Simulation summary

rev-vdW-DF2 gives a two-dimensional structure of Nb1 S1 Se1 (space group R3m) (3 ML) a cleavage energy of 0.46 J/m².
DFT-LDA gives a two-dimensional structure of B2 C1 Se1 a hole mass (harmonic mean over directions) of 0.252 m_e.
PBE+D3(BJ) gives a neutral W vacancy (next to 3 S and 3 Se) in W2SSe3 (space group P3m1) (24-atom cell, from the pure elements) a defect formation energy of 5.33 eV.
DFT-LDA predicts that a neutral Si-site vacancy (site 1 of 2) in Ge1 N8 Si5 (space group I$\bar{4}$) (simulation box of 28 atoms) has a net spin moment of the cell of 4 μB and a largest spin moment on one atom of 0.386 μB.